{"compound": "WS₂", "space_group": "P6₃/mmc", "system": "under biaxial strain of +3.6% in the (0001) plane", "method": "GFN1-xTB (tight binding)", "lowest zone-centre optic mode frequency (negative when imaginary) [1/cm]": 22.09}